{"compound": "Cd3 O4 Sr1", "space_group": "R-3m", "method": "harmonic phonons in HSE06 (as a correction to r2SCAN's)", "one-dimensional root-mean-square displacement of strontium at 298 K (HSE06) [Å]": 0.076, "Sr phonon band center from HSE06 [cm^-1]": 159}